DFT-r2SCAN gives tetragonal MgCdN₁₂ (I4̄) an electronic permittivity by r2SCAN of 1.53.
DFT-r2SCAN gives RbAu (Pm-3m) an electronic permittivity by r2SCAN of 5.56.
DFT-r2SCAN predicts that cubic HeAlF₃ (Pm3̄m) has an electronic permittivity by r2SCAN of 1.91.
DFT-r2SCAN predicts that rhombohedral MoNa₃O₃F₃ (R3) has an electronic permittivity by r2SCAN of 2.44.
DFT-r2SCAN gives Na5Li(O2)3 (P-62m) an electronic permittivity by r2SCAN of 2.44.
DFT-r2SCAN predicts that tetragonal InBaLiSb₂ (I4̄m2) has an electronic permittivity by r2SCAN of 14.54.
DFT-r2SCAN predicts that cubic TiAg₃KS₄ (P4̄3m) has an electronic permittivity by r2SCAN of 4.81.
DFT-r2SCAN gives hexagonal Ca₂Cl₃ (P6₃mc) an electronic permittivity by r2SCAN of 4.41.
DFT-r2SCAN predicts that tetragonal K₂SrO₄ (I4̄2d) has an electronic permittivity by r2SCAN of 2.57.
DFT-r2SCAN predicts that rhombohedral LaSeBr (R3̄m) has an electronic permittivity by r2SCAN of 5.35.
DFT-r2SCAN gives trigonal HfLuN₂Cl (P3m1) an electronic permittivity by r2SCAN of 5.28.
DFT-r2SCAN gives hexagonal HfCaN₂ (P6₃/mmc) an electronic permittivity by r2SCAN of 8.02.
DFT-r2SCAN predicts that BiThO3F (P4/nmm) has an electronic permittivity by r2SCAN of 4.66.
DFT-r2SCAN predicts that orthorhombic Ba₂SbCl (Pnma) has an electronic permittivity by r2SCAN of 6.41.
DFT-r2SCAN gives monoclinic InTlBrCl (P2₁/m) an electronic permittivity by r2SCAN of 5.81.
DFT-r2SCAN predicts that TlAl2TeBr5 (P-1) has an electronic permittivity by r2SCAN of 3.24.
DFT-r2SCAN gives orthorhombic PbBa₂ (Pnma) an electronic permittivity by r2SCAN of 18.01.
DFT-r2SCAN predicts that olivine-type Mg₂SiS₄ has an electronic permittivity by r2SCAN of 4.61.
DFT-r2SCAN predicts that orthorhombic GeF₂ (germanium difluoride) (Cmc2₁) has an electronic permittivity by r2SCAN of 2.34.
DFT-r2SCAN predicts that defect chalcopyrite cadmium thioaluminate (I4̄) has an electronic permittivity by r2SCAN of 4.64.
DFT-r2SCAN gives tetragonal KAlF₄ (potassium aluminum tetrafluoride) (P4/mmm) an electronic permittivity by r2SCAN of 1.91.
DFT-r2SCAN gives CuAu3S2 (C2/c) an electronic permittivity by r2SCAN of 7.31.
DFT-r2SCAN gives triclinic NaB₂F₇ (P1) an electronic permittivity by r2SCAN of 1.62.
DFT-r2SCAN predicts that cubic PaInBa₂O₆ (Fm3̄m) has an electronic permittivity by r2SCAN of 4.16.